When the surface reaction N$_{2}$H$_{4}$(ads) → 2 NH$_{2}$(ads) on Ru(0001) with 1.3 preadsorbed Cp ligands per nm² (cell cross-section 1.59 nm^2) is calculated with optB88-vdW//rev-vdW-DF2 (remark: the same calculation in rev-vdW-DF2 missed its lab check on clean surfaces' barriers; the clean surface's cell may differ in width), the difference in gas-referenced transition-state energy between the covered and clean surfaces (covered − clean) is 0.28 eV.